First-principles data

Within r2SCAN, chromium nickel silicide (CrNiSi) [#62] is found to have a states at the Fermi level of 0.45 per eV per atom.
Within r2SCAN, the Mg-Pt compound Mg6Pt5 [#65] is found to have an interband ε2 (0.5 eV) of 94, an interband ε2 (0.75 eV) of 55, an interband ε2 (1 eV) of 39, an interband ε2 (1.25 eV) of 28, an interband ε2 (1.5 eV) of 18 and an interband ε2 (2 eV) of 12.
pentacopper silicide [#8] was studied in r2SCAN, where its unscreened plasma energy of free electrons equals 6.45 eV, its least unscreened plasma energy over polarisations equals 6.10 eV, its lowest plasmon equals 15.16 eV, its plasmonic quality −ε1/ε2 at 633 nm equals 0.90, its sunlight absorbed by an opaque piece equals 29 % and its daylight through a 10 nm film equals 27 %.
Within r2SCAN, the Ca-La-Al compound Ca2LaAl9 [#166] is found to have an interband ε2 (3 eV) of 17 and an interband ε2 (5 eV) of 4.7.
C8H10N4NiO6 [#14] was studied in r²SCAN+rVV10, where its mean Bader basin volume (Ni) equals 9.0 Å³, its mean Bader basin volume (C) equals 8.9 Å³, its mean Bader basin volume (O) equals 15.6 Å³, its mean Bader basin volume (N) equals 11.4 Å³ and its mean Bader basin volume (H) equals 3.3 Å³.
Within r2SCAN, yttrium magnesium germanide (YMg2Ge2) [#139] is found to have an elastic constant (C11) of 114 GPa, an elastic constant (C12) of 43.5 GPa, an elastic constant (C13) of 43.0 GPa, an elastic constant (C33) of 120 GPa, an elastic constant (C44) of 12.9 GPa and an elastic constant (C66) of 43.8 GPa.
Within r²SCAN+rVV10, C15H10BrClO3S [P-1] is found to have an energy above hull of 271 meV/atom, a cohesive energy of 5.10 eV/atom and a density of 1.84 g/cm³.
lanthanum manganese chromium oxide (La2MnCrO6) [#14] was studied in r²SCAN+U, where its electrons per atom (filled shells, Cr 3d) equals 4.1, its band centre from the valence band top (filled shells, Cr 3d) equals -2.72 eV, its electrons per atom (filled shells, O 2p) equals 4.9 and its band centre from the valence band top (filled shells, O 2p) equals -3.65 eV.
Ti4GaAl [P4/mmm] was studied in r2SCAN, where its interband ε2 (0.5 eV) equals 21, its interband ε2 (0.75 eV) equals 35, its interband ε2 (1 eV) equals 29, its interband ε2 (1.25 eV) equals 35, its interband ε2 (1.5 eV) equals 30 and its interband ε2 (2 eV) equals 23.
Within r2SCAN, the Ta-Fe-Pt compound TaFe2Pt8 [#12] is found to have a sizes of spin moments (with spin-orbit coupling, Fe) of 3.43 μB and a net spin moment (with spin-orbit coupling) of 7.93 μB per formula unit.
Within r2SCAN, calcium gallium germanide (Ca3Ga4Ge4) [#12] is found to have a permittivity at 633 nm (ε1) of 10 and a permittivity at 633 nm (ε2) of 20.
Within r2SCAN, yttrium tungsten boride (YW3B4) [#25] is found to have a calculated band gap with spin-orbit coupling of 0.00 eV.
RbCrCl3 [C2/c] was studied in r²SCAN+U+rVV10, where its elastic constant (C46) equals -0.6 GPa.
Within r2SCAN, the Ca-Pd compound Ca7Pd3 [#186] is found to have a permittivity at 633 nm (ε1) of -9.2 and a permittivity at 633 nm (ε2) of 7.8.
Within HSE06, RbAgPuTe2S [#11] is found to have a calculated band gap of 0.00 eV.
the Ni-Ag-In compound NiAgIn [#63] was studied in r2SCAN, where its states at the Fermi level per eV per atom of its element (Ni 3d) equals 0.70, its states at the Fermi level per eV per atom of its element (Ag 4d) equals 0.046, its states at the Fermi level per eV per atom of its element (In 5s) equals 0.088 and its states at the Fermi level per eV per atom of its element (In 5p) equals 0.36.
Within r2SCAN, the Mg-Ga compound MgGa6 [#123] is found to have a mean Bader charge (Mg) of 1.57 e and a mean Bader charge (Ga) of -0.26 e.
vanadium gallium nitride (V6Ga2N) [#139] was studied in r2SCAN, where its resistivity times mean free path along worst axis equals 26.6 ×10⁻¹⁶ Ω m².
Within r2SCAN, the Ca-Ag-Ga-Sn compound Ca2Ag3GaSn4 [#115] is found to have a density of 6.50 g/cm³.
Within r²SCAN+U+rVV10, V6O5F19 [#1] is found to have an elastic constant (C45) of -0.7 GPa, an elastic constant (C46) of 0.3 GPa and an elastic constant (C56) of -0.2 GPa.
Fe2B2O5 [P-1] was studied in r²SCAN+U, where its hole mass (along a) equals 4.6 m_e.
the Ca-Rh-In-Sn compound Ca2Rh2In3Sn [#8] was studied in r2SCAN, where its permittivity at 633 nm (ε1) equals -1.4 and its permittivity at 633 nm (ε2) equals 11.
the Y-Cu compound Y6Cu5 [#71] was studied in r2SCAN, where its interband ε2 (0.5 eV) equals 102, its interband ε2 (0.75 eV) equals 52, its interband ε2 (1 eV) equals 30, its interband ε2 (1.25 eV) equals 19, its interband ε2 (1.5 eV) equals 12 and its interband ε2 (2 eV) equals 8.2.
SrPdPtSn [R3m] was studied in HSE06, where its calculated band gap equals 0.00 eV.